Calculated properties

IrPt4(01-15) surface [#166]; r²SCAN; work function φ 5.70 eV
A15 Mo3Ir(110) surface; r²SCAN; work function φ 4.30 eV
La2C(0001) surface [#166]; r²SCAN; work function φ 3.41 eV
Fe7Co2(10-16) surface [#164]; r²SCAN; work function φ 4.15 eV
La3Nb8O24 [C2/m], (10-1) surface; r²SCAN; work function φ 3.19 eV
ThOs2Ge2 [I4/mmm], (116) surface; r2SCAN+rVV10; work function φ 4.07 eV
CaIr2GaSi(103) surface [#129]; r²SCAN; work function φ 4.18 eV
MnFe4Ga(12-2) surface [#2]; r²SCAN; work function φ 4.56 eV
Fe5Co2 [R-3m], (10-10) surface; r²SCAN; work function φ 4.14 eV
TiTa4B6(131) surface [#65]; r²SCAN; work function φ 4.38 eV
Ba2LaRh(001) surface [#129]; r2SCAN+rVV10; work function φ 2.61 eV
Fe2TiIn(110) surface [#225]; r²SCAN; work function φ 4.26 eV